crystal, space group, system, functional, remark, result
Ni2Al3, P-3m1, "Ca on Al's site, the lowest of the inequivalent sites, rich limits set by the pure elements or spontaneous vacancies, ignoring other compounds", PBEsol on r2SCAN geometries, not checked against measurements, "Ca impurity formation energy in the Ni-rich limit, referenced to bulk Ca 1.34 eV; Ca impurity formation energy in the Al-rich limit, referenced to bulk Ca 2.38 eV"
amorphous Ga-Zn-O with Ga:Zn = 5:1, -, "O atom (neighbours Ga at 1.86 Å (which has 4 O), Ga at 1.89 Å (4 O), Zn at 1.99 Å (4 O); 2.47 Å from the defect) at an O vacancy (charge +2; the missing O was bonded to 2 Ga and 1 Zn; nearest metals Zn at 2.1 Å, Ga at 2.4 Å, Ga at 2.6 Å, Ga at 2.9 Å and Ga at 3.2 Å)", HSE06 ΔSCF on r2SCAN geometries, "not checked against measurements; a learned potential made the glass; without the cell's charged background, about 0.2 eV higher per unit of positive charge", ΔE_B(O 1s) with respect to the pristine-film O average 0.48 eV
a-In–Ga–Zn–O with cation ratio In:Ga:Zn = 2:2:1, -, "O atom (neighbours Ga at 1.83 Å (which has 4 O), Zn at 1.92 Å (4 O), In at 2.07 Å (5 O)), undefected host, quenched structure no. 7, broadening width 1 eV, energies corrected to reproduce the experimental peak in ZnO", r2SCAN with a full core hole, not checked against measurements; a learned potential made the glass, oxygen K-edge photoabsorption cross section at peak 1 of 2 1.05 Mb; O K-edge XAS peak cross-section (peak 2 of 2) 0.48 Mb
"loss of one Cl atom from adsorbed MoOCl3 to the Mo(110) surface, leaving MoOCl2* and Cl*, at a chlorine precoverage of 8.0 atoms per nm²", -, supercell area of 1.12 nm², harmonic transition-state theory on rev-vdW-DF2, "this method missed its lab check on clean surfaces' barriers; the barrier may be too high, as the path starts above the reactants' lowest state; may be too fast, as any rise to the separated fragments isn't counted", "log10 of the reactive uptake coefficient at 300 °C, excluding site blocking by the layer -6.8"
Ta (tantalum), No. 229, "randomly distributed Zr_Ta substitutional defects, c = 12.0/100 per lattice site", GGA-PBEsol, -, crystal density 15.7 g/cm3; volume change relative to the perfect crystal with the same number of lattice sites (uncertainty at least 0.5 percentage points) 2.7 %
2H-molybdenum disulfide, No. 194, "oxygen-chlorine pair (O_S–Cl_S), 2H polytype, at the measured lattice, charge 0, Cs symmetry, local vibrational mode: the highest of 3, mainly a stretch of Mo-O", r²SCAN, -, Δω_harm (¹⁶O → ¹⁸O at the defect O) -23.0 1/cm
additional tin atom in the amorphous Ta2O5 matrix, -, "charge state +2, averaged over cells", r²SCAN, a learned potential made the glass, Bader charge of Sn at the transition state of migration 1.49 e; total spin magnetic moment at the top of the migration barrier 0.0 μB; Sn nearest-neighbor distance at the top of the migration barrier 2.04 Å; strain energy of the glass at the transition state of migration 3.37 eV
the reaction Al(CH3)2Cl* → Al(CH3)Cl* + CH3* on Al-terminated Al3Ti(110) precovered with 15.0 F per nm², -, 1.4 nm² cell, optB88-vdW//rev-vdW-DF2, "the same calculation in rev-vdW-DF2 missed its lab check on clean surfaces' barriers; the layer has a lower arrangement that the search missed; the barrier may be too high, as the path starts above the reactants' lowest state; the surface itself rearranges; the layer rearranges into a higher form than its reference, and a lower one may exist; may include a further rebuilding of the surface", "apparent activation barrier, referenced to the gas-phase reactant 0.13 eV"
WSi2 (tungsten disilicide), No. 139, "carbon trapped by the silicon vacancy, 1 Si and 4 W around C, counting Si vacancy formation relative to pure Si, C chemical potential set by diamond", r2SCAN+rVV10 on rescaled r2SCAN geometries, not checked against measurements; vacancy energies converge slowly with the cell's size in this crystal, E_sol (no ZPE) 3.81 eV
"aqueous HF-assisted H2O2 oxidation of the Ge-H bond of GeH2(GeH3)-H, a cluster model for germanium", -, "microsolvated by 3 additional waters, 1 M etchant with its components preassociated, oxidation in a single step", ωB97M-V/C-PCM//B3LYP-D4, "this method missed its lab check; the change with temperature is unreliable; B3LYP-D4 and ωB97M-V disagree, so the saddle may be misplaced; probably too high, as this functional overestimates saddles with a long O-O bond; ωB97M-V's barriers for Ge and SiGe are far above those from measured etch rates", log10 of the reaction rate per bond in 1/s from the Eyring equation at 80 °C with the preassociated etchant complex at 1 M -13.2
isolated Co adatom at the A-type step (square microfacet) of Rh(111), -, -, transition-state theory on RPBE with PBEsol's prefactor, the same calculation in r2SCAN+rVV10 missed its lab check on barriers, k_edge per path for hopping along the step foot (T = 25 °C) 340 s⁻¹; k_edge per path for hopping along the step foot (T = 100 °C) 39000 s⁻¹; k_edge per path for hopping along the step foot (T = 250 °C) 8.9e+06 s⁻¹; k_edge per path for hopping along the step foot (T = 400 °C) 1.8e+08 s⁻¹
wurtzite aluminum nitride, -, "vacancy-scandium pair (Vac_Al–Sc_Al), ground-state configuration in each charge state", DD-r2SCAN, not checked against measurements, "relaxation volume of the defect with charge -2, electron chemical potential at the VBM 11.2 Å3; relaxation volume of the defect with charge -2, electron chemical potential at the CBM -2.8 Å3; sensitivity of the defect formation energy to biaxial tensile strain in the (001) plane, charge state -2, electron chemical potential at the VBM -601 meV/%; strain sensitivity of the defect formation energy under [100] uniaxial tensile stress, signed minimum over orientations (q = -2, Fermi level at VBM) -223 meV/%; strain coefficient of the formation energy (tension positive) for uniaxial loading along [100] with free lateral relaxation, most positive over orientations, charge -2, Fermi level at E_V -203 meV/%"
a-In–Ga–Zn–O with cation ratio In:Ga:Zn = 1:2:1, -, "O atom (bonded to 3 Ga; 2.05 Å from the defect) at an O vacancy (charge 0; the missing O was bonded to 1 In and 3 Ga; nearest metals Ga at 1.4 Å, In at 2.0 Å, Ga at 2.3 Å, Ga at 2.6 Å and Ga at 3.5 Å)", r²SCAN, such values missed their lab check; a learned potential made the glass, ¹⁷O quadrupole coupling C_Q (eQV_zz/h) 5.77 MHz; EFG asymmetry parameter η 0.29
interstitial H near the Al2O3/As-terminated GaAs(001) interface, -, "8.8 Å into the GaAs from interface 1, the upper As-terminated (001) face of GaAs against Al2O3, bonded to 1 As + 1 Ga at charge +1, bonded to 1 Ga at charge -1", HSE, one site in one model; a metastable level; this method missed its lab check; includes rebonding, "vertical transition level relative to the valence band maximum of GaAs, q = 0 → +1 0.85 eV; Franck-Condon relaxation energy in charge state +1 after the vertical transition from 0 0.39 eV; total mass-weighted displacement, +1/0 9.6 amu^½ Å"
substitutional In on an Al site near the amorphous Al2O3/amorphous In3GaZn2O8 interface, -, "distance to interface 1 = 2.3 Å, in a-Al2O3, O coordination number 4", r²SCAN, one site in one model; shallow levels aren't counted, stable charge state across the a-In3GaZn2O8 band gap 0.00 e
"hydroxylated α-Al2O3(0001), with 15.3 bridging OH per nm²", -, "O atom (in a molecule with no bond to the surface; bonded to H and C; donating an H bond to O) of intact adsorbed tBuCOOH, coverage 0.73 per nm²", r2SCAN ΔSCF on r2SCAN+rVV10 geometries, not checked against measurements, core-level O 1s binding-energy shift (relative to O bonded to H and C in gaseous tBuCOOH) -2.45 eV; initial-state part of the O 1s shift (relative to O bonded to H and C in gaseous tBuCOOH) -1.06 eV; final-state (screening) part of the O 1s shift (relative to O bonded to H and C in gaseous tBuCOOH) -1.39 eV
F⁻-induced Si–O bond scission in Si(CH3)(OH)2–OSiH3 (low-k SiCOH cluster model) in aqueous solution, -, "2 additional explicit water molecules, 1 M etchant, associative mechanism", ωB97M-V/SMD//B3LYP-D4, this method missed its lab check, maximum Gibbs energy rise from the reactants or any minimum to a later transition state at 25 °C 47.7 kJ/mol; log10 of the Eyring rate constant per bond (s⁻¹) at 25 °C and 1 M etchant 4.4; base-10 logarithm of the second-order rate constant per bond in L/(mol·s) from the Eyring equation at 25 °C and infinite dilution 4.4
alpha-gallium nitride, -, "zinc-calcium pair (Zn_Ga–Ca_Ga), Q = -1, S = 1/2, point group ~Cs", HSE, -, total spin-up minus spin-down population of the Ca atoms 0.04 electrons; total spin-up minus spin-down population of the Ga atoms -0.01 electrons; total spin-up minus spin-down population of the N atoms 0.96 electrons; total spin-up minus spin-down population of the Zn atoms 0.01 electrons
amorphous In-Ga-O with In:Ga = 1:1, -, "O atom (bonded to 3 In at 2.05 to 2.12 Å), pristine structure from quench run 5", HSE06 on r2SCAN geometries, such values missed their lab check; a learned potential made the glass, ¹⁷O quadrupole coupling C_Q (eQV_zz/h) 4.82 MHz
isolated cobalt adatom on the (111) surface of gold subjected to 3% tensile biaxial strain, -, -, transition-state theory on r2SCAN+rVV10, "not checked against measurements; only a scale, as the barrier is under 3 kT", site-to-site jump frequency per path along the easiest direction at 250 °C 3e+11 s⁻¹; site-to-site jump frequency per path along the easiest direction at 400 °C 5.1e+11 s⁻¹
SiO2/Si(001) (model 3), -, Si atom (bonded to 1 H at 1.48 Å and 3 Si at 2.31 to 2.33 Å; bonded to the added H; 2.1 Å into the Si from the interface) at a Si vacancy with added 3 H (charge 0; spin moment 1 μB; 3.3 Å into the Si from the interface) in a stack, r2SCAN ΔSCF on HSE06 geometries, atoms' shifts narrowly missed their lab check; one small model of the interface; the mean of any spin-split line; the frozen core made Si's shifts 12% too large in test molecules, Si 2p core-level shift relative to the mean binding energy inside defect-free Si -0.16 eV
zinc-blende GaP, F-43m, "Sn on P's site, in its lowest form at each charge", DD-r2SCAN, not checked against measurements, "relaxation volume of the defect with charge -1, electron chemical potential at the VBM 15.3 Å3; relaxation volume of the defect with charge -1, electron chemical potential at the CBM 18.2 Å3; sensitivity of the defect formation energy to biaxial tensile strain in the (001) plane, charge state -1, electron chemical potential at the VBM -99 meV/%; dE_f/dε (uniaxial stress ∥ [110], tensile ε > 0, q = -1, E_F = E_VBM) -49 meV/%"
"the aqueous cleavage of the In-O bond of In(OH)2(H2O)-OSn(OH)3 (a cluster model of an oxide of In, Ga, Zn or Sn, such as IGZO or ITO) by HF2⁻", -, "3 further explicit waters, etchant at 1 mol/L, a path on which the metal first binds the new group", ωB97M-V/SMD//B3LYP-D4, "this method missed its lab check; includes the metal's uptake of water; the metal may hold too few waters; forms with a further bridge, which can be much lower, were left out", "ΔE_elec of TS1 (In–F formation, H transfer) vs. separated reactants -149.1 kJ/mol; electronic energy of the second transition state relative to the separated reactants (In-F forms and In-O breaks) -177.5 kJ/mol; electronic energy, with respect to the isolated reactants, of the second intermediate with the bond unbroken and a new group other than H2O bound to the metal centre -230.2 kJ/mol"
ordered Ga0.875Al0.125As, No. 216, "potassium substituting for gallium (K_Ga), ordered alloy, 24g, As×4 at 2.46 Å on average", G0W0 from r2SCAN + r2SCAN relaxation energies, "spin-orbit coupling matters here, and is left out; not converged with the cell's size; not checked against measurements", charge-state transition level (2−/−) referenced to the VBM 0.93 eV
oxidation of Si(OH)3–Ge(SiH3)3 (SiGe model cluster) at the Si–Ge bond by CH3COOOH(aq), -, "1 M etchant, +3 explicit H2O, multi-step oxidation", r2SCAN-D4/SMD//B3LYP-D4, this method missed its lab check, "relative Gibbs energy of the pre-reactive complex (25 °C, separated reactants as zero) 11.2 kJ/mol; ΔG at 25 °C from the separated reactants to the first transition state (Si–O bond formation with hydrogen transfer) 59.2 kJ/mol; G(adduct intermediate) − G(separated reactants) at 25 °C 40.8 kJ/mol; Gibbs free energy of TS2 (Ge–O bond formation, Si–Ge and O–O bond cleavage) relative to the separated reactants at 25 °C 34.1 kJ/mol; Gibbs free energy of the product complex relative to the separated reactants at 25 °C -432.5 kJ/mol"
α-cristobalite SiO2(101) surface with 4.9 single silanol groups per nm², -, "band of the antisymmetric Si-C stretch of CH3 bonded to Si (mixed with the motion of the slab's own bonds; rock of CH3 bonded to Si; 2 modes per cell) at the reacting site before the step O-SiMe3* + SiCl4 → O-SiCl3* + SiMe3Cl (earlier: SiMe3(NMe2) binds at O-H and loses NMe2 as HNMe2), 1.6 nm² surface cell", HSE06-D3(BJ), -, avg. bond length (stretching bonds) 1.860 Å
clean Si(100) surface with the p(2×2) buckled-dimer reconstruction, -, "one impact of a neutral 25 eV Ne atom, θ = 0° from the surface normal, impact parameter b = 1.79 Å (Si, top layer) and 0.84 Å (Si, depth 1.4 Å), T_slab = 0 K, depth = 0 at the topmost host atom, negative above", r2SCAN molecular dynamics, "one trajectory, not a mean", increase in potential energy at t = 208.4 fs 14.63 eV; increase in potential energy at t = 544.4 fs 7.24 eV
wurtzite zinc oxide, No. 186, "sulfur-nitrogen pair (S_O–N_O), charge -1, C1 symmetry, local vibrational mode: the highest of 4", r²SCAN, "its lab check passed, but had no case like this", harmonic ¹⁴N → ¹⁵N isotope shift for the defect N atom -19.2 1/cm
TiN (titanium nitride), No. 225, "decohesion at a (100) layer of zirconium atoms substituting for titanium, Zr coverage 2.79 nm⁻², i.e. 1 per 4 surface primitive cells, neutral supercell, 2.12 Å interplanar spacing at the cut, both fracture faces terminated by Ti and N", RPBE on rescaled r2SCAN geometries, not checked against measurements, "change in relaxed work of separation per Zr atom (bulk-to-surface segregation energy, negative if embrittling) -0.44 eV; relative change in relaxed W_sep vs. the pure crystal -9.5 %; relaxed cleavage energy (sum over both faces) 1.849 J/m²"
amorphous In-Ga oxide (In:Ga = 1:2), -, "In atom (neighbours O at 2.05, 2.11, 2.18 and 2.23 Å; H at 1.71 Å; nearest metal Ga at 3.21 Å; 1.71 Å from the defect) at an O vacancy holding one H (charge -1; as H on metal; the missing O was bonded to 2 In and 1 Ga; nearest metals In at 1.6 Å, Ga at 1.8 Å, In at 2.5 Å, Ga at 3.1 Å and Ga at 3.3 Å)", HSE06 on r2SCAN geometries, "such values missed their lab check, which had only other elements; a learned potential made the glass; metals trap two of the electrons, and in HSE06 such forms are almost never as stable as charge +1", ¹¹⁵In quadrupolar coupling constant C_Q -375 MHz; EFG asymmetry parameter η 0.31
conversion of adsorbed NH2 and adsorbed oxygen into adsorbed NH and adsorbed OH on Ir(100), -, -, harmonic transition-state theory on RPBE//rev-vdW-DF2, -, log10 of the reverse reaction rate per site in s⁻¹ at unit coverages and 300 °C 11.6
Cu(CH3CH(CH3)NC(CH2)NCH(CH3)CH3) adsorbed on Al/Cu-terminated η2-CuAl(001) (axes b < c < a), -, -, r2SCAN+rVV10//rev-vdW-DF2, the same calculation in rev-vdW-DF2 missed its lab check, formation energy w.r.t. Cu(s) + CH4(g) + NH3(g) + H2(g) 6.61 eV